DFT results

crystal; space group; system; method; remark; result
In2CaP2; R-3m; n-type carriers; HSE06+SOC; -; largest ratio of power factor to scattering time at 300 K with a thermopower of at least 100 μV/K in magnitude 7.3 ×10¹⁰ W/(m K² s)
TaRuAs; F-43m; holes; r2SCAN+SOC; The undoped crystal's own electrons and holes change the coefficient by 10 μV/K or more up to 10¹⁹ per cm³ at 900 K, and the second set's often at heavier doping and lower temperature too. Those values hang on the gap, and on giving electrons and holes the same relaxation time. r2SCAN usually makes a gap too narrow. HSE06 gives these bands a gap of 1.32 eV; "thermoelectric power at 900 K and a carrier density of 1e+18 cm⁻³ 177 μV/K; thermoelectric power at 900 K and a carrier density of 1e+19 cm⁻³ 541 μV/K; thermoelectric power at 900 K and a carrier density of 1e+20 cm⁻³ 364 μV/K; thermoelectric power at 900 K and a carrier density of 1e+21 cm⁻³ 184 μV/K"